First-principles data

r²SCAN run on adsorbed silicon atom on the Si-terminated surface of (111)-oriented B20 RhSi, unreconstructed, termination with the lowest surface energy (remark: not checked against measurements; this ideal face wouldn't be stable in equilibrium) finished: 300 °C effective formation energy referred to the bulk crystal at stoichiometry = 0.93 eV